DFT results

r2SCAN+D4 predicts that monoclinic AlSc2Te2Br5 (C2/m, No. 12) has a computed band gap E_g of 0.9 eV. HSE06 predicts that rhombohedral zinc manganese sulfide (ZnMn4S5) (R3m, No. 160) has a bandgap calculated with the HSE06 hybrid functional of 3.35 eV.